We ran HSE06 on the (110) surface of MgC2 (space group P42/mnm) (11.1 Å film) and found that its mean nearest-neighbor separation is 1.550 angstrom, its z_max − z_min of the slab's atomic positions is 9.599 angstrom and its separation of the closest pair of atoms is 1.242 angstrom. We ran HSE06 on the neutral point defect Ge_{Ga} in PtGaGe (space group F-43m) (24-atom cell, from the pure elements) (remark: doubtful: it includes the strain energy of another functional's geometry) and found that its formation energy E_f is 0.38 eV. We ran LDA on the point defect Sb_{Te} in NiIn2Te4 (space group I-4) (1 in 20) and found that its average DOS within approximately ±0.4 eV of the Fermi level is 0.706 states/eV per atom. When K2CuBrCl6 (space group I4/mmm) is calculated with HSE06, the V/N is 30.1 Å³/atom.